First-principles data

Crystal, System, Theory, Remark, Result
oxygen interstitial (O_i) in amorphous In-Zn oxide with In:Zn = 1:5, "EF at the CBM, referenced to ½O2", hybrid DFT (HSE06), "a learned potential made the glass; not checked against measurements, and a related check on crystals missed", standard deviation of the site-dependent formation energy for the charge state q = 0 0.21 eV; standard deviation of the site-dependent formation energy for the charge state q = -2 0.47 eV
missing oxygen atom in amorphous Ga-Zn oxide with an Ga-to-Zn atomic ratio of 1:1, "EF at the CBM, referenced to ½O2", hybrid DFT (HSE06), a learned potential made the glass; not checked against measurements, standard deviation of the site-dependent formation energy for the charge state q = +2 0.90 eV; standard deviation of the site-dependent formation energy for the charge state q = 0 0.35 eV
"F_i defect in amorphous In-Ga-Zn oxide, cation ratio In:Ga:Zn = 2:1:2", "EF at the CBM, referenced to ½F2", HISS, a learned potential made the glass; not checked against measurements, standard deviation of the site-dependent formation energy for the charge state q = -1 0.27 eV
substitutional chlorine impurity (Cl_O) in low-density (5.53 g cm⁻³) amorphous InGaZnO4, "EF at the conduction band edge, referenced to half the total energies of Cl2 and O2", hybrid DFT (HSE06), "a learned potential made the glass; not checked against measurements; some of its traps are shallow in r2SCAN, and may ionise in a larger cell", standard deviation of the site-dependent formation energy for the charge state q = -1 0.66 eV
N_O in amorphous In-Ga-Zn-O (In:Ga:Zn = 2:3:1), "EF at the conduction band edge, referenced to half the total energies of N2 and O2", DD-PBE0, "a learned potential made the glass; not checked against measurements, and a related check on crystals missed; a single hole may be bound too weakly", standard deviation of the site-dependent formation energy for the charge state q = 0 0.18 eV
missing oxygen atom in amorphous In-Ga oxide with an In-to-Ga atomic ratio of 2:1, "EF at the CBM, referenced to ½O2", hybrid DFT (HSE06), a learned potential made the glass; not checked against measurements, standard deviation of the site-dependent formation energy for the charge state q = +2 0.66 eV
interstitial H in amorphous In-Ga oxide (In:Ga = 3:1), "Fermi level at the conduction band minimum, against ½H2", hybrid DFT (HSE06), a learned potential made the glass; not checked against measurements, standard deviation of the site-dependent formation energy for the charge state q = +1 0.19 eV
one H atom captured in an O vacancy in a-InGaZnO_x (In:Ga:Zn = 5:1:6), "EF at the conduction band edge, referenced to half the total energies of O2 and H2", HISS, a learned potential made the glass; not checked against measurements, standard deviation of the site-dependent formation energy for the charge state q = +1 0.33 eV
hydrogen interstitial (H_i) in amorphous Ga-Zn oxide with Ga:Zn = 1:2, "EF at the CBM, referenced to ½H2", hybrid DFT (HSE06), a learned potential made the glass; not checked against measurements, standard deviation of the site-dependent formation energy for the charge state q = +1 0.24 eV; SD over sites of the formation energy E_f in the -1 charge state (non-hydride configurations excluded at -1) 0.27 eV
interstitial H in amorphous In-Ga-Zn oxide (In:Ga:Zn = 1:2:1), "Fermi level at the conduction band minimum, against ½H2", DFT (r2SCAN), a learned potential made the glass; not checked against measurements, standard deviation of the site-dependent formation energy for the charge state q = +1 0.26 eV; SD over sites of the formation energy E_f in the -1 charge state (non-hydride configurations excluded at -1) 0.37 eV
fluorine interstitial (F_i) in amorphous In-Ga oxide with In:Ga = 1:2, "EF at the CBM, referenced to ½F2", DFT (r2SCAN), a learned potential made the glass; not checked against measurements, standard deviation of the site-dependent formation energy for the charge state q = -1 0.28 eV
Cl_O in amorphous In-Ga-Zn-O (In:Ga:Zn = 1:1:4), "EF at the conduction band edge, referenced to half the total energies of Cl2 and O2", hybrid DFT (HSE06), "a learned potential made the glass; not checked against measurements; some of its traps are shallow in r2SCAN, and may ionise in a larger cell", standard deviation of the site-dependent formation energy for the charge state q = -1 0.61 eV
one H atom captured in an O vacancy in a-InGaZnO_x (In:Ga:Zn = 4:1:1), "EF at the conduction band edge, referenced to half the total energies of O2 and H2", DD-PBE0, a learned potential made the glass; not checked against measurements, standard deviation of the site-dependent formation energy for the charge state q = +1 0.35 eV
one H atom captured in an O vacancy in a-InGaZnO_x (In:Ga:Zn = 3:2:1), "EF at the conduction band edge, referenced to half the total energies of O2 and H2", hybrid DFT (HSE06), a learned potential made the glass; not checked against measurements, standard deviation of the site-dependent formation energy for the charge state q = +1 0.29 eV
single H trapped at an O vacancy in amorphous In–Zn–O with an In:Zn cation ratio of 1:1, "EF at the conduction band edge, referenced to half the total energies of O2 and H2", HISS, a learned potential made the glass; not checked against measurements, standard deviation of the site-dependent formation energy for the charge state q = +1 0.31 eV
one N atom replacing one O atom in amorphous In-Zn oxide (In:Zn atomic ratio 5:1), "EF at the conduction band edge, referenced to half the total energies of N2 and O2", hybrid DFT (HSE06), "a learned potential made the glass; not checked against measurements, and a related check on crystals missed", standard deviation of the site-dependent formation energy for the charge state q = +1 0.43 eV; standard deviation of the site-dependent formation energy for the charge state q = -1 0.26 eV
an O vacancy holding one H in amorphous In-Zn oxide (In:Zn = 1:2), "Fermi level at the conduction band minimum, against ½O2 and ½H2", DD-PBE0, a learned potential made the glass; not checked against measurements, standard deviation of the site-dependent formation energy for the charge state q = +1 0.27 eV
"H_i defect in amorphous In-Ga-Zn oxide, cation ratio In:Ga:Zn = 2:1:1", "EF at the CBM, referenced to ½H2", DD-PBE0, "a learned potential made the glass; not checked against measurements; some of its traps are shallow in r2SCAN, and may ionise in a larger cell", standard deviation of the site-dependent formation energy for the charge state q = -1 0.45 eV
O vacancy occupied by two H in amorphous In-Ga-Zn oxide with In:Ga:Zn = 5:1:3, "EF at the conduction band edge, referenced to half the total energies of O2 and H2", HISS, a learned potential made the glass; not checked against measurements, standard deviation of the site-dependent formation energy for the charge state q = +2 0.36 eV; standard deviation of the site-dependent formation energy for the charge state q = 0 0.57 eV
Cl_O in amorphous In-Ga-Zn-O (In:Ga:Zn = 1:1:2), "EF at the conduction band edge, referenced to half the total energies of Cl2 and O2", HISS, "a learned potential made the glass; not checked against measurements; some of its traps are shallow in r2SCAN, and may ionise in a larger cell", standard deviation of the site-dependent formation energy for the charge state q = -1 1.34 eV
one N atom replacing one O atom in amorphous In-Zn oxide (In:Zn atomic ratio 2:1), "EF at the conduction band edge, referenced to half the total energies of N2 and O2", DFT (r2SCAN), "a learned potential made the glass; not checked against measurements, and a related check on crystals missed", standard deviation of the site-dependent formation energy for the charge state q = +1 0.41 eV; standard deviation of the site-dependent formation energy for the charge state q = -1 0.36 eV
one F atom replacing one O atom in amorphous In-Ga oxide (In:Ga atomic ratio 1:1), "EF at the conduction band edge, referenced to half the total energies of F2 and O2", hybrid DFT (HSE06), "a learned potential made the glass; not checked against measurements; some sites trap no further electrons; some of its traps are shallow in r2SCAN, and may ionise in a larger cell", standard deviation of the site-dependent formation energy for the charge state q = -1 0.58 eV
single H trapped at an O vacancy in amorphous Ga–Zn–O with an Ga:Zn cation ratio of 1:5, "EF at the conduction band edge, referenced to half the total energies of O2 and H2", HISS, a learned potential made the glass; not checked against measurements, standard deviation of the site-dependent formation energy for the charge state q = +1 0.46 eV
a-In2O3 with interstitial H, "EF at the CBM, referenced to ½H2", HSE06 (relaxed in HSE06), a learned potential made the glass; not checked against measurements, standard deviation of the site-dependent formation energy for the charge state q = +1 0.24 eV; SD over sites of the formation energy E_f in the -1 charge state (non-hydride configurations excluded at -1) 0.29 eV